First-principles data

Crystal & Space group & Functional & Refractive index at long wavelengths & Electronic permittivity & Birefringence at long wavelengths & Birefringence at 589 nm & Onset of direct absorption at 1 per μm [eV] & Theoretical onset above band gap [eV] \\
\hline
RbAgOsBr6 & C2, no. 5 & r²SCAN+rVV10 shifted to the HSE06 gap & 2.11 & 4.46 & 0.155 & 1.035 & 1.39 & 0.00 \\